DFT results

* KAg3Te2 (C2/m), (100) surface, 15.7 Å film: PBEsol+D3 (remark: doubtful: it includes the strain energy of another functional's geometry) surface energy 0.70 J/m²
* SrPdIn4 (P21/m), Au substituting for Pd, 1 in 4: DFT-HSE06 (remark: doubtful) substitution energy E_sub 0.67 eV
* Co3Mn (100) (I4/mmm), 5.2-Å-thick slab: HSEsol (remark: doubtful) electron work function 4.11 eV
* Ga4In4SSe7 (Cm): HISS calculated largest gap near E_F 1.489 eV, calculated electronic gap between occupied and empty levels 1.489 eV
* Ir3Ru (P4/mmm), iridium-site palladium (next to 8 Ir and 4 Ru), substituted fraction x = 1/24: DFT-PBEsol substitution energy E_sub 0.51 eV
* Ca5Sn2Sb (I4/mcm): DFT-r2SCAN a 8.147 angstrom, c 15.07 angstrom
* AlMnYS4 (Imma), neutral aluminum vacancy, 28-site supercell: SOGGA (remark: not the ground state) D(E) averaged from about 0.4 eV below to about 0.4 eV above E_F 0.248 states/eV per atom, degree of spin polarisation around E_F 77.74 %, total magnetic moment per cell 16.96 Bohr magnetons, largest atomic spin magnetic moment 3.773 Bohr magnetons
* MgGeSbAs (I212121): PET-OMAD-S (machine-learned potential) V/N 27.7 A^3/atom